DFT results

Cu₂AlGaO₄ [P-6m2] by LDA -> atomic volume 10.1 Å³ per atom
NaCuPS₄ [I-4], at the lattice parameters of AgCuPS₄ by r²SCAN -> calculated E_gap 0.00 eV